DFT results

| compound | symmetry | case | method | remark | result |
|---|---|---|---|---|---|
| a-Al2O3 on monolayer WSe2 | - | O atom (bonded to 2 Al at 1.69 to 1.72 Å with an angle of 117°; 1.7 Å into the amorphous Al2O3 from the interface) in a stack | HSE06 on HSE06+D3(BJ) geometries | one small model of the interface | ground-state intrinsic atomic orbital (IAO) charge on the oxygen atom -0.97 e |
| gaseous In(Me-amd) | - | name: (N,N'-dimethylacetamidinato)indium | ωB97M-V//ωB97X-D3(BJ) | - | cation relaxation energy (E_relaxed − E_neutral geometry) -0.29 eV |
| Tl substituting for Au at the Σ7 (321)[-111] symmetric tilt grain boundary in fcc Au | - | GB coverage: 1 Tl/(0.32 nm²), loading: tension along the GB normal, T: 0 K, lateral lattice: fixed, bicrystal: 44 sites, min. width: 5.1 Å, GB spacing: 12 Å | DFT-PBEsol | not checked against measurements; a rearranged structure's, as it gave way in part first, so it may depend much on the loading steps; usually a few % past an instability | ideal tensile strength (maximum normal stress) 8.2 GPa |
| amorphous InGaZnO4 | - | Ga atom (bonded to 4 O; 3.80 Å from the defect) at an O vacancy holding two H (charge 0; as two H on metals; the missing O was bonded to 3 In and 1 Zn; nearest metals In at 1.8 Å, Zn at 2.0 Å, In at 2.2 Å, In at 2.6 Å and Ga at 3.5 Å) | DFT-r2SCAN | such values missed their lab check; a learned potential made the glass; includes a lasting rearrangement of the glass | ⁷¹Ga QCC (C_Q) 11.5 MHz; asymmetry parameter of the nuclear quadrupole interaction 0.40 |
| monoclinic HfO2 | P21/c | Sc on Hf's site, charge 0, spin 1/2, about C1 symmetry, nucleus: O with 2 Hf at 2.02 to 2.10 Å and 1 Sc at 2.05 Å, 2.76 Å from the atom with the most spin | PBEsol on HSE06 geometries | a lower, rearranged state exists | ¹⁷O A_iso -5.14 MHz; anisotropic ¹⁷O hyperfine coupling constant b (A∥ = a + 2b) -9.82 MHz; ¹⁷O quadrupolar coupling constant CQ 0.95 MHz; site spin magnetisation (Voronoi-cell integration) 0.064 electrons |
| gas-phase reaction BMe2(SiH3) → BMe2 + SiH3 | - | - | a collision-limit estimate on r²SCAN-D4//PBE0-D3(BJ) | not checked against measurements | log10 k∞ (s⁻¹), upper bound, 200 °C -17.6; log10 k∞ (s⁻¹), upper bound, 300 °C -11.4; log10 k∞ (s⁻¹), upper bound, 400 °C -7.1 |
| gas-phase ion-pair formation e⁻ + GaMe2(Me-amd) → GaMe2⁺ + Me-amd⁻ + e⁻ | - | Me-amd: N,N'-dimethylacetamidinato | ωB97M-V//ωB97X-D3(BJ) | not checked against measurements | thermochemical threshold at 0 K 8.35 eV |
| unsupported 8-cation-layer (101) slab cleaved from ferroelectric o-ZrO2 (Pca21) | - | polar axis along c, 5 H2O adsorbed on each surface per 37 Å² cell | PBEsol on r²SCAN+rVV10 geometries | not checked against measurements | total energy of the corresponding bulk phase relative to the bulk m-phase (P21/c) 52.3 meV per cation |
| NH2 adsorbed on Ru(0001) precovered with 1.3 (Cp) per nm² | - | 1.59 nm² cell | optB88-vdW//rev-vdW-DF2 | the same calculation in rev-vdW-DF2 missed its lab check on clean surfaces; the clean surface's cell may differ in width | adsorption energy relative to that on the clean surface (positive = destabilized) 0.04 eV |
| K single atom + V_S(top) in free-standing 1T-HfS2 monolayer | - | - | HSE06+rVV10 on r²SCAN+rVV10 geometries | not checked against measurements | energy barrier for penetration through the sheet from above, measured from the landing site 4.55 eV; penetration barrier from below, relative to the landing site 4.42 eV |
| interstitial H near the interface of nitrided SiO2 on 4H-SiC(11-20) | - | 6.8 Å into the 4H-SiC from interface 2, bonded to 1 C at charge +1, bonded to 4 Si at charge -1 | HISS | one site in one model; shallow levels aren't counted | q(EF = E_VBM), 4H-SiC 1 e; most stable charge state when EF lies at the CBM of 4H-SiC -1 e |
| amorphous In-Ga oxide (In:Ga = 2:1) | - | O atom (neighbours Ga at 1.84 Å (which has 5 O), In at 2.08 Å (6 O), In at 2.25 Å (6 O); 2.83 Å from the defect) at interstitial H (charge 0; as H on metal; nearest metals In at 2.1 Å, Ga at 2.7 Å, In at 2.8 Å, In at 3.2 Å and Ga at 3.2 Å) | LAK on r²SCAN geometries | a learned potential made the glass; the structure isn't a minimum in HSE06; this form is never the stable one in HSE06 | s-projected atomic spin population (PAW sphere) 0.002 electrons; spin-up minus spin-down p occupancy of the atom's PAW sphere 0.036 electrons |
| aqueous acid attack by H3O⁺ on cluster-modeled SiGe (SiH2(GeH3)-GeH3) with hydrolytic Si-Ge bond rupture | - | 3 additional explicit water molecules, 1 M etchant, direct pathway without adduct formation | ωB97M-V/C-PCM//B3LYP-D4 | this method missed its lab check; the change with temperature is unreliable; probably too high, as the hydronium must stay beside the bond; ωB97M-V's barriers for Ge and SiGe are far above those from measured etch rates | base-10 logarithm of the per-bond Eyring rate in s⁻¹ at 80 °C and an etchant concentration of 1 mol L⁻¹ -16.5; base-10 logarithm of the per-bond Eyring rate in s⁻¹ at 160 °C and an etchant concentration of 1 mol L⁻¹ -13.0 |
| H-transfer step from adsorbed CHC to the Rh(211) surface, CHC* → C2* + H* | - | - | rev-vdW-DF2 | not checked against measurements | reaction energy for separately adsorbed reactants and products 0.39 eV |
| amorphous In-Zn oxide (In:Zn = 1:1) | - | In atom (with a share of the trapped electrons; neighbours O at 2.10, 2.27 and 2.35 Å; H at 2.28 Å; nearest metal In at 2.92 Å; 1.86 Å from the defect) at an O vacancy holding one H (charge -1; as H on metal; the missing O was bonded to 4 In; nearest metals In at 1.9 Å, In at 2.1 Å, In at 2.3 Å, In at 2.6 Å and Zn at 3.1 Å) | LAK ΔSCF on r²SCAN geometries | not checked against measurements; a learned potential made the glass; it may ionize in a larger cell; metals trap two of the electrons, and in HSE06 such forms are almost never as stable as charge +1; without the cell's charged background, about 0.2 eV higher per unit of positive charge | In 3d binding energy relative to the average for indium in the defect-free film -0.34 eV |
| amorphous oxide with a metal composition of In:Ga:Zn = 1:1:2 | - | Zn atom (bonded to 3 O; 2.95 Å from the defect) at interstitial H (charge +1; as a hydroxyl; nearest metals Zn at 2.4 Å, Zn at 2.6 Å, Zn at 2.9 Å, In at 2.9 Å and In at 3.4 Å) | DFT-r2SCAN | such values missed their lab check; a learned potential made the glass | ⁶⁷Zn quadrupolar coupling constant C_Q 51.9 MHz; asymmetry parameter of the nuclear quadrupole interaction 0.83 |